| Formula | Case | Functional | Remark | Result |
|---|---|---|---|---|
| dissociation of adsorbed CO into C and O adatoms on Mo(110) with 8.9 preadsorbed C atoms per nm² | 1.12 nm² cell | RPBE//rev-vdW-DF2 | the surface itself rearranges; the layer rearranges into a higher form than its reference, and a lower one may exist; the layer has a lower arrangement that the search missed; may include a further rebuilding of the surface | energy barrier for the surface reaction from the adsorbed initial state 0.75 eV; reverse E<sub>a</sub> relative to isolated adsorbed products 2.21 eV |
| the aqueous cleavage of the Si-O bond of Si(OCH2CH3)3-OCH2CH3 by acid hydrolysis with H3O⁺ | 3 further explicit waters, etchant at 1 mol/L, an alternative to the lowest path found, associative path | r2SCAN-D4/SMD//B3LYP-D4 | this method missed its lab check; probably too high, as the hydronium must stay beside the bond | Gibbs energy of activation at 25 °C taken as the largest increase from the reactants or any preceding minimum 81.1 kJ/mol |
| amorphous mixed oxide of indium, gallium and zinc in the atomic proportions 1:2:1 | O atom (neighbours Ga at 1.83 Å (which has 3 O), In at 2.16 Å (5 O), In at 2.21 Å (6 O); 2.78 Å from the defect) at an O vacancy (charge +1; the missing O was bonded to 1 In, 1 Ga and 1 Zn; nearest metals Ga at 1.9 Å, In at 2.1 Å, Zn at 2.1 Å, Zn at 3.4 Å and Ga at 3.5 Å) | HSE06 on r2SCAN geometries | a learned potential made the glass; this form is never the stable one in HSE06 | s-channel spin population in the atom's projector augmented-wave sphere 0.008 electrons; α minus β p-electron population in the atom's PAW sphere 0.096 electrons |
| amorphous Ga-Zn oxide (Ga:Zn = 1:2) | O atom (neighbours Ga at 1.95 Å (which has 4 O), Ga at 1.95 Å (4 O), Ga at 1.97 Å (3 O), Zn at 2.20 Å (4 O); 2.59 Å from the defect) at an O vacancy (charge 0; the missing O was bonded to 2 Ga and 2 Zn; nearest metals Ga at 1.6 Å, Ga at 1.7 Å, Zn at 2.6 Å, Zn at 2.8 Å and Zn at 3.3 Å) | r2SCAN meta-GGA | not checked against measurements; a learned potential made the glass; includes a lasting rearrangement of the glass; with the core hole its sign may differ | ΔE<sub>B</sub>(O 1s, initial state) with respect to the pristine-film O average 1.15 eV; initial-state oxygen 1s core-electron binding energy minus that of the same atom without the defect 0.76 eV |